First-principles data

- Li3YS3 [R-3]: hybrid DFT (HSE06) computed least direct gap 4.32 eV, computed band gap with spin-orbit coupling 3.97 eV
- Tl2Sc2USe6 [C2/m]: hybrid DFT (HSE06) computed least direct gap 2.14 eV
- RbGeBr2Cl [P4/mmm]: r2SCAN+rVV10 computed least direct gap 0.40 eV
- Ba2MgHfSe5 [Cmc21]: hybrid DFT (HSE06) computed least direct gap 1.72 eV, computed band gap with spin-orbit coupling 1.50 eV, computed least direct gap with spin-orbit coupling 1.59 eV
- Ba2AgUS5 [Cmc21]: hybrid DFT (HSE06) computed least direct gap 1.49 eV
- Li6NiCo(CO3)2(PO4)2 [Pm]: r2SCAN+U computed least direct gap 3.84 eV
- C3H3AgN2O3S [P21/c]: hybrid DFT (HSE06) computed least direct gap 5.11 eV, computed band gap with spin-orbit coupling 4.91 eV
- KSr2PuO5 [Immm]: hybrid DFT (HSE06) computed least direct gap 2.94 eV